Simulation summary

1. baddeleyite-type HfO2, Ru(i), spin-polarized, total moment 1 μB at charge state -1 and 0 μB at charge state -2: HSE06 (remark: one charge is never the lowest (negative U); the host also self-traps holes; such values missed their lab check) emission width at 0 K (hole capture at charge -2) 0.49 eV
2. β-Si3N4, Pt(Si), spin-polarized, total moment 1 μB at charge state -3 and 0 μB at charge state -4: HISS (remark: an unsure charge correction; such values missed their lab check) emission width at 0 K (hole capture at charge -4) 0.50 eV
3. 4H-SiC [P6_3mc], Au(Si), h configuration on the Si sublattice, M(q = +1) = 2 μ_B, M(q = 0) = 3 μ_B: HISS (remark: such values missed their lab check) emission width at 0 K (electron capture at charge +1) 0.34 eV
4. β-Ga2O3 [C2/m], Cu(Ga), Ga site surrounded by 6 O atoms averaging 2.00 Å away, m_tot(q = 0) = 2 μB, m_tot(q = -1) = 1 μB: HSE06 (remark: the host also self-traps holes; such values missed their lab check) emission width at 0 K (hole capture at charge -1) 0.51 eV
5. alpha-quartz SiO2 [P3_221], nearest-neighbor H(i)–Mg(Si) pair, spin-polarized, total moment 1 μB at charge state +2 and 0 μB at charge state +1: HISS (remark: it has rearranged away from the named sites; the same atoms are lower as another defect; such values missed their lab check) emission width at 0 K (electron capture at charge +2) 0.74 eV
6. Si, Be(i), M_tot = 1 μ_B at q = +1, M_tot = 0 μ_B at q = 0, metastable state at q = 0: DD-r²SCAN (remark: such values missed their lab check) emission width at 0 K (electron capture at charge +1) 0.07 eV, emission width at 0 K (hole capture at charge 0) 0.09 eV
7. wurtzite gallium mononitride, technetium substituting for gallium, net spin 2 μB at charge +2 and 1 μB at charge +1: r2SCAN (remark: such values missed their lab check) emission width at 0 K (electron capture at charge +2) 0.37 eV, emission width at 0 K (hole capture at charge +1) 0.38 eV
8. α-Al2O3 [R-3c], S on O's site, net spin 1 μB at charge +3 and 0 μB at charge +2, in a metastable form at charge +3: HISS (remark: one charge is never the lowest (negative U); such values missed their lab check) emission width at 0 K (electron capture at charge +3) 0.86 eV